Relaxed structures from a DFT study of interstitial B at the coincidence interface of IrAl(110) with Ta-terminated WC-type TaN(0001)

They can include metastable forms and reference structures, such as a clean host or a free molecule. Learned potentials proposed many of the starting structures, and made any amorphous part.

A periodic cell (Al54BIr54N48Ta64), relaxed in r2SCAN with the first 50 atoms held:
221
Lattice="8.9807 4.2335 0 -8.9807 8.4671 0 -0.5475 1.3397 24.128" pbc="T T T"
Ir -3.8 4.729 0.184
Ir -0.781 4.679 0.174
Ir 2.305 4.663 0.249
Al 0.721 6.828 0.224
Al 3.76 6.801 0.234
Al -5.242 6.853 0.241
Al -2.272 6.851 0.223
Ir -0.743 9.007 0.238
Ir 2.211 8.989 0.209
Al -2.178 2.548 0.258
Al 0.869 2.566 0.292
Al 3.873 2.607 0.28
Ir 5.349 4.683 0.311
Ir 8.356 4.711 0.299
Ir -6.637 8.971 0.268
Ir -3.69 8.994 0.253
Al -2.155 11.092 0.263
Al 0.787 11.089 0.253
N 6.431 4.882 20.532
N 3.621 5.139 20.525
N 0.834 5.423 20.512
N -1.95 5.707 20.502
N -4.744 5.977 20.511
N 5.324 7.54 20.527
N 2.542 7.819 20.501
N -0.244 8.087 20.492
N -3.048 8.346 20.498
N -5.87 8.606 20.514
N 1.433 10.465 20.53
N -1.383 10.711 20.544
N 0.279 13.097 20.529
N 1.943 2.751 20.558
N -0.867 3.027 20.556
N -4.211 10.957 20.553
Ta -1.684 7.385 21.946
Ta 0.398 1.987 22.042
Ta 4.907 4.146 22.007
Ta 2.093 4.402 21.99
Ta -0.686 4.708 21.983
Ta -3.432 4.993 21.979
Ta 6.559 6.486 22.028
Ta 3.816 6.78 21.996
Ta 1.089 7.094 21.966
Ta -4.498 7.653 21.966
Ta -7.346 7.911 21.991
Ta 2.78 9.493 21.986
Ta -0.026 9.739 22.005
Ta -2.857 9.975 22.02
Ta -5.717 10.211 22.03
Ta -1.227 12.38 22.002
Al -2.226 4.693 2.297
Al 0.78 4.697 2.303
Al 0.782 8.941 2.347
Al 3.763 8.932 2.321
Ir -0.694 2.578 2.401
Ir 2.312 2.575 2.43
Al 3.795 4.702 2.352
Al 6.803 4.703 2.395
Ir -6.691 6.836 2.421
Ir -3.71 6.83 2.387
Ir -0.723 6.817 2.363
Ir 2.271 6.818 2.364
Ir 5.277 6.818 2.381
Al -8.165 8.939 2.408
Al -5.176 8.944 2.397
Al -2.196 8.945 2.375
Ir -0.69 11.063 2.449
Ir -3.674 11.049 2.452
Al -2.197 2.583 4.483
Al 0.799 2.584 4.503
Al 3.793 2.586 4.517
Ir -3.695 4.702 4.465
Ir -0.701 4.696 4.464
Ir 2.29 4.705 4.482
Ir 5.287 4.703 4.509
Ir 8.286 4.704 4.535
Al -5.197 6.818 4.505
Al -2.195 6.816 4.468
Al 0.794 6.817 4.464
Al 3.787 6.819 4.468
Ir -6.686 8.935 4.537
Ir -3.689 8.932 4.524
Ir -0.695 8.932 4.504
Ir 2.291 8.936 4.486
Al -2.186 11.053 4.537
Al 0.798 11.053 4.53
Ir -0.697 2.571 6.61
Ir 2.286 2.588 6.621
Al -2.179 4.693 6.573
Al 0.799 4.702 6.584
Al 3.781 4.708 6.604
Al 6.779 4.697 6.635
Ir -6.686 6.817 6.632
Ir -3.67 6.814 6.58
Ir -0.687 6.819 6.571
Ir 2.3 6.827 6.577
Ir 5.292 6.814 6.579
Al -5.197 8.932 6.636
Al -2.186 8.94 6.619
Al 0.807 8.944 6.625
Al 3.806 8.936 6.586
Ir -3.71 11.057 6.626
Al -8.187 8.925 6.666
Ir -0.696 11.051 6.652
Ir -3.644 4.681 8.65
Al -2.186 2.58 8.74
Ir -0.675 4.699 8.661
Ir 2.284 4.725 8.689
Ir 5.253 4.725 8.715
Al -5.098 6.811 8.687
Al -2.139 6.814 8.711
Al 0.825 6.84 8.704
Al 3.803 6.836 8.717
Ir -6.689 8.933 8.745
Ir -3.691 8.935 8.704
Ir -0.694 8.938 8.712
Ir 2.337 8.946 8.697
Al 0.783 2.566 8.769
Al 3.74 2.586 8.787
Ir 8.252 4.679 8.766
Al -2.284 11.052 8.752
Al 0.794 11.047 8.928
Ir -6.319 6.813 10.813
Ir -3.511 6.768 10.796
Ir -0.583 6.822 10.823
Al 0.86 8.92 10.813
Al 3.932 8.935 10.841
Ir -0.74 2.627 10.888
Ir 2.177 2.63 10.918
Al -2.115 4.715 10.855
Al 0.794 4.73 10.863
Al 3.706 4.749 10.869
Al 6.679 4.749 10.893
Ir 2.348 6.871 10.856
Ir 5.295 6.863 10.869
Al -8.228 8.877 10.91
Al -2.197 8.856 10.852
Al -5.146 8.968 10.868
Ir -1.082 11.038 10.905
Ir -3.892 11.128 10.933
B 0.839 10.877 11.745
Ta 0.533 2.064 13.245
Ta -3.513 4.936 13.239
Ta 6.677 6.528 13.236
Ta 3.811 6.783 13.218
Ta 0.946 7.01 13.209
Ta -1.879 7.259 13.21
Ta -4.614 7.58 13.244
Ta 2.58 9.478 13.203
Ta 5.029 4.221 13.27
Ta 2.186 4.471 13.267
Ta -0.663 4.694 13.255
Ta -0.17 9.691 13.322
Ta -2.888 10.018 13.252
Ta -5.644 10.298 13.259
Ta -1.122 12.391 13.282
Ta -7.319 7.926 13.388
N 1.989 2.794 14.725
N -0.828 3.03 14.713
N 6.493 4.902 14.74
N 3.664 5.17 14.736
N 0.833 5.418 14.728
N -1.994 5.666 14.717
N -4.805 5.939 14.705
N 5.323 7.516 14.695
N 2.503 7.788 14.677
N -0.308 8.032 14.716
N -3.094 8.333 14.713
N -4.189 11.01 14.738
N -5.851 8.631 14.779
N -8.667 8.883 14.783
N 1.384 10.453 14.758
N -1.404 10.747 14.754
Ta 0.48 2.074 16.183
Ta 4.971 4.191 16.178
Ta 2.158 4.452 16.17
Ta -0.659 4.706 16.16
Ta -3.471 4.966 16.15
Ta 6.649 6.564 16.168
Ta 3.834 6.828 16.154
Ta 1.025 7.088 16.151
Ta -1.782 7.35 16.153
Ta -4.578 7.62 16.168
Ta -7.377 7.894 16.21
Ta 2.708 9.468 16.154
Ta -0.096 9.735 16.185
Ta -2.894 10.008 16.173
Ta -5.693 10.281 16.185
Ta -1.203 12.394 16.193
N 1.966 2.779 17.639
N -0.844 3.039 17.632
N 6.457 4.894 17.641
N 3.648 5.156 17.629
N 0.839 5.419 17.619
N -1.967 5.681 17.61
N -4.769 5.948 17.612
N 5.33 7.535 17.619
N 2.527 7.802 17.61
N -0.278 8.066 17.612
N -3.081 8.335 17.615
N -5.882 8.604 17.637
N -8.697 8.868 17.65
N 1.409 10.449 17.63
N -1.4 10.719 17.637
N -4.203 10.983 17.637
Ta 0.464 2.065 19.1
Ta 4.955 4.178 19.095
Ta 2.147 4.441 19.085
Ta -0.655 4.707 19.075
Ta -3.456 4.976 19.069
Ta 6.637 6.561 19.089
Ta 3.836 6.827 19.074
Ta 1.038 7.095 19.062
Ta -1.762 7.362 19.058
Ta -4.567 7.627 19.072
Ta -7.379 7.892 19.095
Ta 2.726 9.479 19.072
Ta -0.079 9.745 19.083
Ta -2.888 10.006 19.088
Ta -5.701 10.269 19.096
Ta -1.215 12.385 19.1

A periodic cell (Al54BIr54N48Ta64), relaxed in r2SCAN with the first 50 atoms held:
221
Lattice="8.9807 4.2335 0 -8.9807 8.4671 0 -0.5475 1.3397 24.128" pbc="T T T"
Ir -3.8 4.729 0.184
Ir -0.781 4.679 0.174
Ir 2.305 4.663 0.249
Al 0.721 6.828 0.224
Al 3.76 6.801 0.234
Al -5.242 6.853 0.241
Al -2.272 6.851 0.223
Ir -0.743 9.007 0.238
Ir 2.211 8.989 0.209
Al -2.178 2.548 0.258
Al 0.869 2.566 0.292
Al 3.873 2.607 0.28
Ir 5.349 4.683 0.311
Ir 8.356 4.711 0.299
Ir -6.637 8.971 0.268
Ir -3.69 8.994 0.253
Al -2.155 11.092 0.263
Al 0.787 11.089 0.253
N 6.431 4.882 20.532
N 3.621 5.139 20.525
N 0.834 5.423 20.512
N -1.95 5.707 20.502
N -4.744 5.977 20.511
N 5.324 7.54 20.527
N 2.542 7.819 20.501
N -0.244 8.087 20.492
N -3.048 8.346 20.498
N -5.87 8.606 20.514
N 1.433 10.465 20.53
N -1.383 10.711 20.544
N 0.279 13.097 20.529
N 1.943 2.751 20.558
N -0.867 3.027 20.556
N -4.211 10.957 20.553
Ta -1.684 7.385 21.946
Ta 0.398 1.987 22.042
Ta 4.907 4.146 22.007
Ta 2.093 4.402 21.99
Ta -0.686 4.708 21.983
Ta -3.432 4.993 21.979
Ta 6.559 6.486 22.028
Ta 3.816 6.78 21.996
Ta 1.089 7.094 21.966
Ta -4.498 7.653 21.966
Ta -7.346 7.911 21.991
Ta 2.78 9.493 21.986
Ta -0.026 9.739 22.005
Ta -2.857 9.975 22.02
Ta -5.717 10.211 22.03
Ta -1.227 12.38 22.002
Al -2.241 4.671 2.299
Al 0.765 4.674 2.301
Al 0.765 8.915 2.347
Al 3.749 8.909 2.32
Ir 2.298 2.547 2.429
Ir -0.708 2.555 2.4
Al 3.78 4.678 2.351
Al 6.788 4.679 2.392
Ir -6.706 6.809 2.422
Ir -3.726 6.805 2.39
Ir -0.741 6.794 2.364
Ir 2.256 6.794 2.364
Ir 5.262 6.795 2.382
Al -8.179 8.913 2.409
Al -5.193 8.917 2.398
Al -2.213 8.918 2.375
Ir -0.707 11.036 2.447
Ir -3.692 11.023 2.452
Al -2.226 2.545 4.479
Al 0.772 2.539 4.5
Al 3.766 2.537 4.522
Ir -3.73 4.662 4.472
Ir -0.732 4.659 4.461
Ir 2.262 4.653 4.477
Ir 5.256 4.662 4.508
Ir 8.252 4.658 4.527
Al -5.224 6.774 4.513
Al -2.239 6.772 4.487
Al 0.764 6.773 4.456
Al 3.757 6.777 4.465
Ir -6.712 8.887 4.54
Ir -3.726 8.884 4.529
Ir -0.733 8.887 4.504
Ir 2.262 8.894 4.485
Al -2.228 11.006 4.524
Al 0.771 11.008 4.53
Ir -0.739 2.519 6.591
Ir 2.25 2.509 6.626
Al -2.228 4.644 6.574
Al 0.765 4.636 6.575
Al 3.745 4.64 6.598
Al 6.73 4.644 6.622
Ir -6.73 6.753 6.644
Ir -3.74 6.755 6.619
Ir -0.726 6.757 6.568
Ir 2.259 6.758 6.562
Ir 5.25 6.766 6.581
Al -8.233 8.866 6.648
Al -2.253 8.869 6.63
Al 0.758 8.878 6.6
Al 3.755 8.881 6.606
Ir -3.747 10.989 6.635
Ir -0.764 10.992 6.626
Al -5.24 8.86 6.669
Ir -0.716 4.615 8.644
Al -2.246 2.523 8.726
Ir -3.71 4.634 8.678
Ir 2.253 4.628 8.671
Ir 5.214 4.643 8.706
Ir 8.183 4.64 8.73
Al -2.177 6.735 8.683
Al 0.787 6.735 8.698
Al 3.757 6.756 8.7
Ir -3.757 8.848 8.748
Ir -0.755 8.853 8.694
Ir 2.242 8.85 8.688
Al 0.648 10.971 8.742
Al 0.74 2.502 8.755
Al 3.708 2.482 8.787
Ir -6.779 8.829 8.776
Al -2.311 10.967 8.801
Al -5.259 6.728 8.912
Al -2.143 4.612 10.835
Ir -3.419 6.712 10.816
Ir -0.599 6.687 10.792
Ir 2.325 6.733 10.833
Al 0.752 8.751 10.823
Al 3.788 8.791 10.765
Ir -0.782 2.547 10.874
Ir 2.164 2.534 10.902
Al 0.779 4.621 10.858
Al 3.698 4.628 10.869
Al 6.621 4.648 10.883
Ir 5.254 6.774 10.863
Al -5.3 8.747 10.921
Al -2.197 8.845 10.861
Al -8.369 8.887 10.905
Ir 1.836 10.936 10.886
Ir -3.895 10.981 10.936
Ir -0.975 11.011 10.948
B -5.235 6.433 11.743
Ta 0.536 2.08 13.246
Ta -0.67 4.715 13.239
Ta -3.556 5.011 13.195
Ta 6.669 6.563 13.225
Ta 3.805 6.784 13.214
Ta 0.955 7.027 13.203
Ta -1.804 7.342 13.24
Ta -0.071 9.783 13.245
Ta 5.038 4.245 13.278
Ta 2.189 4.476 13.26
Ta -7.285 7.927 13.284
Ta 2.668 9.454 13.28
Ta -2.824 10.068 13.263
Ta -5.619 10.311 13.253
Ta -1.115 12.453 13.289
Ta -4.508 7.698 13.399
N 2.005 2.804 14.721
N -0.822 3.053 14.704
N 6.499 4.935 14.747
N 3.671 5.185 14.735
N 0.84 5.435 14.719
N -1.979 5.702 14.706
N -4.774 5.975 14.748
N 5.336 7.55 14.681
N 2.521 7.796 14.702
N -0.27 8.091 14.701
N -8.641 8.9 14.749
N 1.424 10.499 14.739
N -1.362 10.771 14.738
N -4.163 11.03 14.732
N -3.027 8.39 14.777
N -5.849 8.65 14.789
Ta -3.451 4.989 16.15
Ta 1.041 7.107 16.149
Ta 0.492 2.09 16.175
Ta 4.983 4.211 16.178
Ta 2.166 4.467 16.165
Ta -0.647 4.724 16.152
Ta 6.659 6.586 16.163
Ta 3.849 6.845 16.154
Ta -1.755 7.375 16.163
Ta -4.556 7.648 16.207
Ta -7.362 7.916 16.191
Ta 2.727 9.489 16.171
Ta -0.071 9.762 16.166
Ta -2.869 10.037 16.184
Ta -5.678 10.301 16.186
Ta -1.186 12.416 16.185
N 1.974 2.791 17.637
N -0.835 3.052 17.628
N 6.467 4.908 17.638
N 3.656 5.169 17.628
N 0.848 5.43 17.615
N -1.955 5.695 17.611
N -4.756 5.961 17.623
N 5.34 7.55 17.618
N 2.537 7.814 17.613
N -0.261 8.085 17.611
N -3.061 8.356 17.629
N -5.877 8.62 17.643
N -8.684 8.881 17.642
N 1.42 10.468 17.628
N -1.382 10.735 17.634
N -4.193 10.999 17.64
Ta 0.469 2.072 19.096
Ta 4.96 4.186 19.095
Ta 2.152 4.448 19.083
Ta -0.65 4.714 19.073
Ta -3.448 4.983 19.071
Ta 6.643 6.568 19.087
Ta 3.842 6.834 19.074
Ta 1.044 7.102 19.061
Ta -1.753 7.37 19.061
Ta -4.56 7.636 19.08
Ta -7.375 7.899 19.092
Ta 2.732 9.487 19.075
Ta -0.071 9.754 19.08
Ta -2.88 10.016 19.091
Ta -5.696 10.277 19.097
Ta -1.208 12.393 19.097

A periodic cell (Al54BIr54N48Ta64), relaxed in r2SCAN with the first 50 atoms held:
221
Lattice="8.9807 4.2335 0 -8.9807 8.4671 0 -0.5475 1.3397 24.128" pbc="T T T"
Ir -3.8 4.729 0.184
Ir -0.781 4.679 0.174
Ir 2.305 4.663 0.249
Al 0.721 6.828 0.224
Al 3.76 6.801 0.234
Al -5.242 6.853 0.241
Al -2.272 6.851 0.223
Ir -0.743 9.007 0.238
Ir 2.211 8.989 0.209
Al -2.178 2.548 0.258
Al 0.869 2.566 0.292
Al 3.873 2.607 0.28
Ir 5.349 4.683 0.311
Ir 8.356 4.711 0.299
Ir -6.637 8.971 0.268
Ir -3.69 8.994 0.253
Al -2.155 11.092 0.263
Al 0.787 11.089 0.253
N 6.431 4.882 20.532
N 3.621 5.139 20.525
N 0.834 5.423 20.512
N -1.95 5.707 20.502
N -4.744 5.977 20.511
N 5.324 7.54 20.527
N 2.542 7.819 20.501
N -0.244 8.087 20.492
N -3.048 8.346 20.498
N -5.87 8.606 20.514
N 1.433 10.465 20.53
N -1.383 10.711 20.544
N 0.279 13.097 20.529
N 1.943 2.751 20.558
N -0.867 3.027 20.556
N -4.211 10.957 20.553
Ta -1.684 7.385 21.946
Ta 0.398 1.987 22.042
Ta 4.907 4.146 22.007
Ta 2.093 4.402 21.99
Ta -0.686 4.708 21.983
Ta -3.432 4.993 21.979
Ta 6.559 6.486 22.028
Ta 3.816 6.78 21.996
Ta 1.089 7.094 21.966
Ta -4.498 7.653 21.966
Ta -7.346 7.911 21.991
Ta 2.78 9.493 21.986
Ta -0.026 9.739 22.005
Ta -2.857 9.975 22.02
Ta -5.717 10.211 22.03
Ta -1.227 12.38 22.002
Al -2.209 4.716 2.298
Al 0.795 4.72 2.305
Al 0.796 8.965 2.348
Al 3.778 8.954 2.319
Ir -0.679 2.604 2.402
Ir 2.33 2.599 2.431
Al 3.809 4.725 2.355
Al 6.816 4.729 2.393
Ir -0.708 6.843 2.363
Ir 2.286 6.841 2.363
Ir 5.292 6.841 2.382
Ir -6.674 6.862 2.417
Ir -3.691 6.854 2.386
Al -8.148 8.966 2.407
Al -5.158 8.971 2.396
Al -2.179 8.971 2.374
Ir -0.674 11.09 2.448
Ir -3.657 11.075 2.454
Al -2.169 2.628 4.486
Al 0.828 2.633 4.499
Al 3.835 2.632 4.532
Ir -3.663 4.741 4.468
Ir -0.674 4.747 4.466
Ir 2.321 4.744 4.482
Ir 5.321 4.747 4.517
Ir 8.313 4.752 4.533
Al -5.151 6.862 4.486
Al -2.165 6.861 4.476
Al 0.824 6.86 4.465
Al 3.816 6.856 4.471
Ir -6.648 8.983 4.532
Ir -3.651 8.977 4.525
Ir -0.666 8.976 4.505
Ir 2.326 8.976 4.477
Al -2.16 11.098 4.538
Al 0.826 11.098 4.522
Ir -0.66 2.651 6.604
Ir 2.325 2.655 6.618
Al -2.145 4.761 6.579
Al 0.835 4.768 6.588
Al 3.83 4.758 6.617
Ir -6.613 6.874 6.592
Ir -3.633 6.88 6.588
Ir -0.647 6.888 6.582
Ir 2.344 6.873 6.572
Ir 5.336 6.864 6.595
Al -8.142 8.997 6.634
Al -5.13 9.004 6.634
Al -2.14 9.007 6.644
Al 0.859 8.996 6.602
Al 3.858 8.985 6.579
Ir -0.652 11.114 6.641
Al 6.826 4.755 6.654
Ir -3.643 11.117 6.653
Al -2.143 2.648 8.749
Ir -3.603 4.767 8.66
Ir -0.644 4.802 8.675
Ir 2.324 4.805 8.698
Ir 8.34 4.785 8.734
Al -5.068 6.893 8.73
Al -2.106 6.921 8.716
Al 0.872 6.912 8.714
Al 3.868 6.889 8.727
Ir -6.628 9.016 8.71
Ir -3.629 9.026 8.734
Ir -0.598 9.027 8.715
Ir 2.408 8.984 8.662
Al 0.96 11.12 8.689
Al 0.812 2.67 8.768
Al 3.769 2.666 8.756
Ir 5.321 4.762 8.752
Al -2.132 11.132 8.935
Ir -6.426 6.848 10.816
Ir -3.499 6.911 10.821
Ir -0.56 6.962 10.848
Al 1.017 9.018 10.848
Ir -0.244 11.145 10.805
Ir -0.728 2.739 10.897
Ir 2.178 2.762 10.914
Al -2.105 4.831 10.86
Al 0.8 4.845 10.862
Al 3.763 4.834 10.879
Al 6.815 4.77 10.886
Ir 2.393 6.944 10.862
Ir 5.338 6.942 10.878
Al -5.158 8.97 10.87
Al -2.074 9.045 10.861
Al 3.972 9.037 10.85
Al -8.104 9.09 10.868
Ir -3.988 11.138 10.921
B -2.063 11.086 11.749
Ta 6.679 6.517 13.237
Ta 3.829 6.747 13.225
Ta 0.954 7.003 13.213
Ta -1.903 7.243 13.212
Ta -4.691 7.503 13.227
Ta 2.629 9.401 13.24
Ta -0.252 9.721 13.209
Ta 0.51 2.057 13.252
Ta 5.034 4.159 13.272
Ta 2.185 4.454 13.258
Ta -0.669 4.693 13.261
Ta -3.511 4.915 13.253
Ta -7.415 7.828 13.251
Ta -5.706 10.252 13.259
Ta -2.997 9.926 13.365
Ta -1.154 12.389 13.37
N 1.964 2.778 14.734
N -0.841 3.023 14.718
N 3.663 5.138 14.73
N 0.827 5.406 14.727
N -2.003 5.652 14.725
N -4.824 5.901 14.719
N 5.319 7.494 14.705
N 2.488 7.753 14.686
N -0.328 8.029 14.677
N -3.132 8.271 14.738
N -5.916 8.576 14.729
N 1.352 10.413 14.706
N 6.473 4.883 14.773
N -8.676 8.871 14.778
N -1.438 10.699 14.767
N -4.233 10.991 14.765
Ta 1.011 7.072 16.147
Ta 0.465 2.057 16.183
Ta 4.954 4.171 16.19
Ta 2.146 4.434 16.169
Ta -0.667 4.693 16.163
Ta -3.482 4.949 16.157
Ta 6.637 6.549 16.176
Ta 3.825 6.806 16.158
Ta -1.797 7.331 16.154
Ta -4.606 7.594 16.164
Ta -7.401 7.867 16.175
Ta 2.687 9.445 16.152
Ta -0.114 9.715 16.16
Ta -2.918 9.982 16.201
Ta -5.718 10.254 16.18
Ta -1.218 12.373 16.21
N 1.956 2.765 17.639
N -0.852 3.029 17.636
N 6.446 4.883 17.649
N 3.638 5.144 17.634
N 0.831 5.407 17.619
N -1.976 5.67 17.613
N -4.782 5.934 17.612
N 5.321 7.523 17.623
N 2.517 7.788 17.61
N -0.288 8.056 17.607
N -3.097 8.315 17.619
N -5.902 8.584 17.626
N -8.703 8.853 17.645
N 1.395 10.434 17.617
N -1.408 10.701 17.638
N -4.221 10.969 17.645
Ta 0.459 2.057 19.1
Ta 4.948 4.17 19.1
Ta 2.142 4.434 19.086
Ta -0.66 4.701 19.077
Ta -3.462 4.97 19.071
Ta 6.633 6.555 19.093
Ta 3.83 6.82 19.076
Ta 1.032 7.089 19.061
Ta -1.768 7.355 19.058
Ta -4.576 7.619 19.071
Ta -7.386 7.883 19.088
Ta 2.718 9.472 19.07
Ta -0.084 9.737 19.078
Ta -2.895 9.998 19.092
Ta -5.709 10.259 19.096
Ta -1.219 12.377 19.103

A periodic cell (Al54BIr54N48Ta64), relaxed in r2SCAN with the first 50 atoms held:
221
Lattice="8.9807 4.2335 0 -8.9807 8.4671 0 -0.5475 1.3397 24.128" pbc="T T T"
Ir -3.8 4.729 0.184
Ir -0.781 4.679 0.174
Ir 2.305 4.663 0.249
Al 0.721 6.828 0.224
Al 3.76 6.801 0.234
Al -5.242 6.853 0.241
Al -2.272 6.851 0.223
Ir -0.743 9.007 0.238
Ir 2.211 8.989 0.209
Al -2.178 2.548 0.258
Al 0.869 2.566 0.292
Al 3.873 2.607 0.28
Ir 5.349 4.683 0.311
Ir 8.356 4.711 0.299
Ir -6.637 8.971 0.268
Ir -3.69 8.994 0.253
Al -2.155 11.092 0.263
Al 0.787 11.089 0.253
N 6.431 4.882 20.532
N 3.621 5.139 20.525
N 0.834 5.423 20.512
N -1.95 5.707 20.502
N -4.744 5.977 20.511
N 5.324 7.54 20.527
N 2.542 7.819 20.501
N -0.244 8.087 20.492
N -3.048 8.346 20.498
N -5.87 8.606 20.514
N 1.433 10.465 20.53
N -1.383 10.711 20.544
N 0.279 13.097 20.529
N 1.943 2.751 20.558
N -0.867 3.027 20.556
N -4.211 10.957 20.553
Ta -1.684 7.385 21.946
Ta 0.398 1.987 22.042
Ta 4.907 4.146 22.007
Ta 2.093 4.402 21.99
Ta -0.686 4.708 21.983
Ta -3.432 4.993 21.979
Ta 6.559 6.486 22.028
Ta 3.816 6.78 21.996
Ta 1.089 7.094 21.966
Ta -4.498 7.653 21.966
Ta -7.346 7.911 21.991
Ta 2.78 9.493 21.986
Ta -0.026 9.739 22.005
Ta -2.857 9.975 22.02
Ta -5.717 10.211 22.03
Ta -1.227 12.38 22.002
Al -2.229 4.697 2.298
Al 0.776 4.701 2.303
Al 0.777 8.942 2.343
Al 3.761 8.934 2.317
Ir -0.699 2.584 2.401
Ir 2.309 2.58 2.43
Al 3.789 4.707 2.352
Al 6.795 4.71 2.39
Ir -6.695 6.838 2.417
Ir -3.713 6.833 2.387
Ir -0.728 6.821 2.363
Ir 2.267 6.821 2.365
Ir 5.272 6.823 2.384
Al -8.169 8.946 2.403
Al -5.18 8.949 2.392
Al -2.2 8.948 2.37
Ir -0.696 11.068 2.445
Ir -3.679 11.055 2.452
Al -2.208 2.595 4.483
Al 0.79 2.596 4.498
Al 3.789 2.595 4.52
Ir -3.704 4.708 4.472
Ir -0.711 4.707 4.468
Ir 2.284 4.709 4.484
Ir 5.28 4.715 4.515
Ir 8.271 4.714 4.526
Al -5.2 6.825 4.496
Al -2.207 6.822 4.475
Al 0.787 6.82 4.462
Al 3.781 6.823 4.469
Ir -6.692 8.944 4.528
Ir -3.697 8.939 4.519
Ir -0.706 8.937 4.499
Ir 2.288 8.94 4.479
Al -2.2 11.06 4.527
Al 0.789 11.059 4.514
Ir -0.715 2.594 6.607
Ir 2.275 2.595 6.617
Al -2.197 4.715 6.58
Al 0.79 4.712 6.587
Al 3.778 4.709 6.611
Al 6.765 4.709 6.633
Ir -6.699 6.826 6.612
Ir -3.699 6.825 6.591
Ir -0.698 6.831 6.573
Ir 2.297 6.824 6.578
Ir 5.283 6.826 6.603
Al -8.221 8.942 6.615
Al -5.197 8.944 6.626
Al -2.211 8.945 6.616
Al 0.811 8.944 6.585
Al 3.794 8.944 6.588
Ir -3.708 11.069 6.634
Ir -0.713 11.059 6.632
Al -2.205 2.606 8.748
Ir -3.673 4.728 8.677
Ir -0.695 4.73 8.67
Ir 2.287 4.722 8.698
Ir 5.261 4.704 8.746
Ir 8.238 4.713 8.745
Al -5.205 6.832 8.734
Al -2.174 6.841 8.702
Al 0.826 6.827 8.703
Al 3.805 6.837 8.726
Ir -6.76 8.944 8.687
Ir -3.712 8.948 8.693
Ir -0.667 8.941 8.67
Ir 2.315 8.931 8.678
Al 0.757 2.608 8.759
Al 3.745 2.583 8.77
Al -2.224 11.05 8.8
Al 0.773 11.055 8.787
Ir -6.7 6.755 10.841
Ir -0.616 6.837 10.809
Ir -3.644 6.896 10.759
Al -5.536 8.91 10.8
Al 0.896 8.897 10.837
Al -1.926 8.954 10.797
Al 3.887 8.982 10.84
Ir -0.756 2.683 10.886
Ir 2.192 2.651 10.893
Al 3.759 4.715 10.885
Al 6.692 4.729 10.906
Al -2.171 4.781 10.854
Al 0.789 4.751 10.871
Ir 2.361 6.849 10.854
Ir 5.294 6.893 10.868
Al -8.304 8.978 10.896
Ir -3.813 10.974 10.901
Ir -0.751 11.082 10.929
B -3.722 8.839 11.805
Ta 0.545 2.073 13.247
Ta -0.68 4.716 13.239
Ta -3.543 4.953 13.241
Ta 6.681 6.533 13.229
Ta 3.826 6.756 13.217
Ta 0.951 7.007 13.208
Ta -1.896 7.294 13.206
Ta -5.611 10.248 13.245
Ta 5.051 4.197 13.29
Ta 2.198 4.453 13.253
Ta -4.677 7.548 13.306
Ta -7.355 7.871 13.289
Ta 2.636 9.398 13.253
Ta -0.097 9.738 13.274
Ta -2.812 10.057 13.341
Ta -1.119 12.426 13.311
N 2.009 2.781 14.702
N -0.823 3.039 14.7
N 3.673 5.155 14.733
N 0.837 5.414 14.715
N -1.993 5.683 14.709
N -4.804 5.913 14.748
N 5.328 7.515 14.695
N 2.502 7.762 14.694
N -0.309 8.05 14.69
N -3.1 8.338 14.739
N 1.4 10.444 14.747
N 6.498 4.907 14.756
N -5.885 8.609 14.768
N -8.662 8.886 14.766
N -1.356 10.742 14.776
N -4.173 11.003 14.754
Ta 1.026 7.081 16.148
Ta 0.485 2.073 16.175
Ta 4.976 4.186 16.188
Ta 2.162 4.444 16.163
Ta -0.654 4.707 16.152
Ta -3.462 4.964 16.157
Ta 6.653 6.566 16.167
Ta 3.84 6.818 16.157
Ta -1.779 7.353 16.152
Ta -4.58 7.616 16.185
Ta -7.379 7.889 16.192
Ta 2.711 9.458 16.168
Ta -0.084 9.732 16.18
Ta -2.885 10.007 16.198
Ta -5.69 10.274 16.18
Ta -1.196 12.395 16.201
N 1.97 2.775 17.634
N -0.84 3.038 17.627
N 6.46 4.895 17.644
N 3.649 5.152 17.63
N 0.842 5.414 17.614
N -1.963 5.68 17.61
N -4.767 5.944 17.618
N 5.333 7.533 17.62
N 2.529 7.795 17.612
N -0.274 8.064 17.61
N -3.078 8.331 17.622
N -5.885 8.602 17.635
N -8.69 8.868 17.645
N 1.411 10.449 17.629
N -1.391 10.718 17.642
N -4.204 10.981 17.643
Ta 0.466 2.064 19.097
Ta 4.956 4.177 19.098
Ta 2.148 4.439 19.084
Ta -0.653 4.706 19.074
Ta -3.454 4.975 19.072
Ta 6.64 6.561 19.09
Ta 3.838 6.825 19.076
Ta 1.039 7.093 19.062
Ta -1.76 7.36 19.059
Ta -4.567 7.626 19.076
Ta -7.378 7.891 19.093
Ta 2.727 9.477 19.076
Ta -0.076 9.743 19.084
Ta -2.887 10.006 19.093
Ta -5.701 10.267 19.096
Ta -1.212 12.385 19.102
